DFT results

v2-sregTM predicts that the CaAg4P2(001) surface (space group P42/mnm, tetragonal) (film 6.1 angstroms in thickness) has a work function φ of 4.58 eV. HSE06 hybrid DFT predicts that the Sc4AuGa3(110) surface (space group P4/mmm, tetragonal) (film 4.7 angstroms in thickness) has a work function φ of 3.86 eV.